{"formula": "methylated amorphous SiO2 with 2.8 Si-CH3/nm² and 1.4 OH/nm² (model of SiOCH)", "case": "reaction O-H* + AlH3(NMe3) → O-AlH2(NMe3)* + H2 (AlH3(NMe3) = trihydrido(trimethylamine)aluminium), 1.45 nm² periodic slab, gas held at 10 Pa", "xc": "transition-state theory on ωB97M-V//r²SCAN+rVV10", "remark": "r2SCAN+rVV10 missed its lab check on sticking probabilities; one patch of a glass that a learned potential made; the slab may have a lower form", "log10(net TOF / s⁻¹) at 150 °C, without competing reactions": 1.7, "log10(net TOF / s⁻¹) at 250 °C, without competing reactions": 1.2, "log10(net TOF / s⁻¹) at 350 °C, without competing reactions": 1.0, "log10(net TOF / s⁻¹) at 450 °C, without competing reactions": 0.8}
{"formula": "bare Ru(0001)", "case": "reaction benzaldehyde → C7H5O* + H* (by C-H scission), 1.01 nm² cell, gas at 10 Pa", "xc": "transition-state theory on rev-vdW-DF2//r²SCAN+rVV10", "remark": "this method missed its lab check on sticking probabilities; assumes that the H is carried off", "log10(net TOF / s⁻¹) at 150 °C, without competing reactions": 4.4, "log10(net TOF / s⁻¹) at 250 °C, without competing reactions": 4.3, "log10(net TOF / s⁻¹) at 350 °C, without competing reactions": 4.3, "log10(net TOF / s⁻¹) at 450 °C, without competing reactions": 4.3}
{"formula": "monoclinic HfO2(-111) hydroxylated to 2.3 OH/nm² at terminal sites and 2.3 OH/nm² at bridging sites", "case": "reaction SiMe3(NMe2) → SiMe3* + NMe2* (with further changes of bonds; SiMe3(NMe2) = (dimethylamino)trimethylsilane), 1.31 nm² periodic slab, gas held at 10 Pa", "xc": "transition-state theory on r²SCAN+rVV10", "remark": "this method missed its lab check on sticking probabilities; a lower path may exist; other bonds change too; with estimated vibrations", "log10(net TOF / s⁻¹) at 150 °C, without competing reactions": -4.2, "log10(net TOF / s⁻¹) at 250 °C, without competing reactions": -4.0, "log10(net TOF / s⁻¹) at 350 °C, without competing reactions": -3.9, "log10(net TOF / s⁻¹) at 450 °C, without competing reactions": -3.7}
{"formula": "amorphous Al2O3 with 7.2 OH/nm²", "case": "reaction O-[C2H6ClSi]* + MoCl5 → O-MoCl4* + [C2H6ClSi]Cl at a full inhibitor layer of dichlorodimethylsilane (bound by SiMe2Cl2 + H* → SiC2H6Cl* + HCl; 3.6 per nm²), 1.11 nm² periodic slab, gas held at 10 Pa", "xc": "transition-state theory on HSE06-D3(BJ)//r²SCAN+rVV10", "remark": "not checked against measurements; from a constrained structure, not a true saddle; one patch of a glass that a learned potential made; the final products' energy is unknown; the slab has a lower form; with estimated vibrations", "log10(net TOF / s⁻¹) at 250 °C, without competing reactions": -30.8, "log10(net TOF / s⁻¹) at 400 °C, without competing reactions": -24.5, "log10(net TOF / s⁻¹) at 550 °C, without competing reactions": -20.4}
{"formula": "hydroxylated (-111) surface of monoclinic ZrO2, with 4.5 bridging OH groups per nm²", "case": "reaction [C6H5N]H* + HfCl4 → [C6H5N]HfCl3* + HCl at a full inhibitor layer of aniline (bound by aniline + OH* → C6H6N* + H2O; 2.3 per nm²), less one molecule per cell,, 1.33 nm² periodic slab, gas held at 10 Pa", "xc": "transition-state theory on optB88-vdW//r²SCAN+rVV10", "remark": "not checked against measurements; a higher saddle may lie on the way; from a constrained structure, not a true saddle; with estimated vibrations", "log10(net TOF / s⁻¹) at 150 °C, without competing reactions": -5.0, "log10(net TOF / s⁻¹) at 250 °C, without competing reactions": -1.5, "log10(net TOF / s⁻¹) at 350 °C, without competing reactions": 0.8}
{"formula": "bare TiN(100)", "case": "reaction Mo(NtBu)2(NMe2)2 → Mo(NtBu)2(NMe2)* + NMe2* (Mo(NtBu)2(NMe2)2 = bis(tert-butylimido)bis(dimethylamido)molybdenum) at a full inhibitor layer of bis(dimethylamino)dimethylsilane (bound by SiMe2(NMe2)2 → SiC4H12N* + C2H6N*; 1.1 per nm²), 1.78 nm² cell, gas at 10 Pa", "xc": "transition-state theory on rev-vdW-DF2//r²SCAN+rVV10", "remark": "not checked against measurements; a product has no bond to the surface, and might desorb; the product can fall back, so it assumes a further step that takes 1 s; with estimated vibrations", "log10(net TOF / s⁻¹) at 150 °C, without competing reactions": -21.4, "log10(net TOF / s⁻¹) at 250 °C, without competing reactions": -21.0, "log10(net TOF / s⁻¹) at 350 °C, without competing reactions": -20.7}
{"formula": "bare W(110)", "case": "reaction HfCpCl3 → Hf(C5H5)Cl2* + Cl* (HfCpCl3 = trichloro(cyclopentadienyl)hafnium) at a full inhibitor layer of bis(dimethylamino)dimethylsilane (bound by SiMe2(NMe2)2 → SiC4H12N* + C2H6N*; 1.3 per nm²), less one molecule per cell,, 1.48 nm² cell, gas at 10 Pa", "xc": "transition-state theory on rev-vdW-DF2//r²SCAN+rVV10", "remark": "not checked against measurements; an upper limit; with estimated vibrations", "log10(net TOF / s⁻¹) at 150 °C, without competing reactions": 4.1, "log10(net TOF / s⁻¹) at 250 °C, without competing reactions": 4.1, "log10(net TOF / s⁻¹) at 350 °C, without competing reactions": 3.9}
{"formula": "clean (111) facet of Cu", "case": "reaction MoO2Cl2 → MoO2Cl* + Cl* at a full inhibitor layer of acetic acid (bound by AcOH → C2H3O2* + ½ H2; 6.7 per nm²), 1.48 nm² periodic slab, gas held at 10 Pa", "xc": "transition-state theory on optB88-vdW//r²SCAN+rVV10", "remark": "not checked against measurements; from a constrained structure, not a true saddle; the inhibitors move aside, over an unknown barrier; the product can fall back, so it assumes a further step that takes 1 s; the top may be a constrained point on the way into the layer; with estimated vibrations", "log10(net TOF / s⁻¹) at 250 °C, without competing reactions": -6.0, "log10(net TOF / s⁻¹) at 400 °C, without competing reactions": -7.5, "log10(net TOF / s⁻¹) at 550 °C, without competing reactions": -8.5}
{"formula": "a-Si3N4 surface bearing 4.3 NH2 groups and 4.3 NH groups per nm²", "case": "reaction N-H* + HfCl4 → N-HfCl3* + HCl at a full inhibitor layer of HCOOH (bound by HCOOH + NH2* → CHO2* + NH3; 4.3 per nm²), 1.16 nm² periodic slab, gas held at 10 Pa", "xc": "transition-state theory on HSE06-D3(BJ)//r²SCAN+rVV10", "remark": "not checked against measurements; its edge-sharing tetrahedra may be unusually reactive; one patch of a glass that a learned potential made; the slab has a lower form; with estimated vibrations", "log10(net TOF / s⁻¹) at 150 °C, without competing reactions": -7.6, "log10(net TOF / s⁻¹) at 250 °C, without competing reactions": -3.6, "log10(net TOF / s⁻¹) at 350 °C, without competing reactions": -1.0}
{"formula": "bare Mo(110)", "case": "reaction Mo(MeCp)(CO)2(NO) → O* + C8H7MoNO2* (Mo(MeCp)(CO)2(NO) = dicarbonyl(methylcyclopentadienyl)(nitrosyl)molybdenum), 1.12 nm² cell, gas at 10 Pa", "xc": "transition-state theory on optB88-vdW//r²SCAN+rVV10", "remark": "r2SCAN+rVV10 missed its lab check on sticking probabilities; the adsorbed molecule has a nearly broken bond", "log10(net TOF / s⁻¹) at 150 °C, without competing reactions": 4.2, "log10(net TOF / s⁻¹) at 250 °C, without competing reactions": 4.2, "log10(net TOF / s⁻¹) at 350 °C, without competing reactions": 4.1, "log10(net TOF / s⁻¹) at 450 °C, without competing reactions": 4.1}
{"formula": "a-WO3 with 4.1 OH/nm² (W native oxide model)", "case": "reaction O-H* + HfCl4 → O-HfCl3* + HCl at a full inhibitor layer of acetic acid (bound by AcOH + OH* → C2H3O2* + H2O; 3.4 per nm²), less one molecule per cell,, 1.46 nm² periodic slab, gas held at 10 Pa", "xc": "transition-state theory on HSE06-D3(BJ)//r²SCAN+rVV10", "remark": "not checked against measurements; a structure isn't fully relaxed; one patch of a glass that a learned potential made; other bonds change too; with estimated vibrations", "log10(net TOF / s⁻¹) at 150 °C, without competing reactions": 0.9, "log10(net TOF / s⁻¹) at 250 °C, without competing reactions": 3.1, "log10(net TOF / s⁻¹) at 350 °C, without competing reactions": 3.3}
{"formula": "amorphous Ta2O5 with 4.7 OH/nm²", "case": "reaction Ru(acac)3 → Ru(acac)2* + acac* (Ru(acac)3 = tris(acetylacetonato)ruthenium), 1.27 nm² periodic slab, gas held at 10 Pa", "xc": "transition-state theory on rev-vdW-DF2//r²SCAN+rVV10", "remark": "this method missed its lab check on sticking probabilities; a lower path may exist; crowded by its periodic images; one patch of a glass that a learned potential made; other bonds change too; the product can fall back, so it assumes a further step that takes 1 s; the saddle may be that of another motion; the slab has a lower form; with estimated vibrations", "log10(net TOF / s⁻¹) at 150 °C, without competing reactions": -22.1, "log10(net TOF / s⁻¹) at 250 °C, without competing reactions": -20.2, "log10(net TOF / s⁻¹) at 350 °C, without competing reactions": -19.7, "log10(net TOF / s⁻¹) at 450 °C, without competing reactions": -19.4}